Calculations on VTe2H (space group R3m) with B3LYP yield a calculated maximum gap around the Fermi energy of 1.708 eV and a calculated ε(lowest unoccupied) − ε(highest occupied) of 1.708 eV.
With DFT-r2SCAN, we obtain for a neutral calcium-on-antimony antisite defect (CaSb) (9-fold site) in CaCu₆Sb₄ (space group P3) (33-atom cell, from the pure elements) a ΔEf of -1.52 eV.
With DFT-HSE06, we obtain for a neutral molybdenum-on-titanium antisite defect (MoTi) in HfTiMo₂N₂ (space group Pm) (24-atom cell) (remark: doubtful: the average over energy may be far from the value at the Fermi level itself, and can even change the other way) an electronic DOS in a window of about ±0.4 eV centered on the Fermi energy of 0.361 states/eV per atom.
Calculations on a (112̄0)-oriented film of GdCuO₂ (about 7 Å thick (on the ordered crystal's own axes), with Ga for the outermost Gd) with DFT-HSE06 yield a total magnetic moment per atom of 0.88 μB per atom.
With r²SCAN+D3(BJ), we obtain for BiSb₅Se₉ (space group Cm) (remark: doubtful: the gap is so narrow that the bands may be inverted) a directionally averaged hole effective mass (harmonic mean) of 0.209 m_0.
With DFT-r2SCAN, we obtain for a carbon-for-nitrogen substitution (CN) in Ba₂PdCuN (space group P4/mmm) (1 in 6) an electronic DOS in a window of about ±0.4 eV centered on the Fermi energy of 0.286 states/eV per atom.
With PBEsol+DMFT, we obtain for the (001) surface of VIr₂ (space group I4₁/amd) (17.3 Å film) a largest long-lived d-shell local moment in the paramagnetic state of 0.511 μ_B, a largest instantaneous d-electron local moment of 1.933 μ_B and a ratio of the quasiparticle effective mass to the band mass of 1.259.
Calculations on a neutral oxygen vacancy (VO) (site 1 of 4) in Hf₂TiN₂O₃ (space group Amm2) (48-atom cell) with PBE0 (remark: doubtful) yield a calculated maximum gap around the Fermi energy of 2.354 eV.
Calculations on a neutral titanium-on-iridium antisite defect (TiIr) in Zr₃Ti₂Ir₃ (space group P6₃/mcm) (32-atom cell, from the pure elements) with vdW-DF3-opt1 (remark: doubtful: it includes the strain energy of another functional's geometry) yield a ΔEf of 2.66 eV.
Calculations on Zr4PdPt3Ge4 (space group Pm) with v2-sregTM yield an electronic DOS in a window of about ±0.4 eV centered on the Fermi energy of 0.290 states/eV per atom.
Calculations on a (0001)-oriented film of Mg₃Bi₂ (about 14 Å thick, with Sb for the outermost Bi) with HSE12s yield a calculated band-gap energy of 0.66 eV.
Calculations on Ga₃AlP₂As₂ (space group Pm) with DFT-r2SCAN yield an electron band mass of 0.14 m_0.
With r²SCAN+D3(BJ), we obtain for a two-dimensional crystal of ordered MoS₁.₅Te₀.₅ (space group C2/m) (1 layer) a calculated band-gap energy of 1.48 eV.
With DFT-r2SCAN, we obtain for the (10-11) surface of WPd4 (space group R-3m) (4.8 Å film) a γ_surf of 1.92 J m⁻².
With PET-MAD-S 1.6 (machine-learned potential), we obtain for Pd2PtGe2 (space group Cmc21) a bulk modulus B of 140 GPa.
With DFT-HSE06, we obtain for Ba4FeCuO4F4 (space group Cmmm) (remark: doubtful) a total magnetic moment per atom of 0.21 μB per atom.